Q: What does r²SCAN+rVV10 give for a surface Si atom (bonded to 4 Ni and Si, and to C of the adsorbate; 0.1 Å above the adsorbate-free surface's top heavy atom) beside intact adsorbed CF on clean NiSi(010) surface (indexed in Pnma with b as the shortest axis) (coverage 0.89 per nm²) (remark: the thin slab distorts; the surface is metastable, as it has a lower form; a bond of the surface opens)?
A: The minimum Si–Ni bond length is 2.31 Å, the maximum Si–Ni bond length is 2.43 Å, the d(Si–Si) is 2.57 Å and the length of the Si-C bond to the adsorbed species is 1.90 Å.